First-principles data

Within r²SCAN, CuPdGe$_{24}$Si$_{32}$P$_6$ (P1) is found to have a volume of 21 Å³ per atom.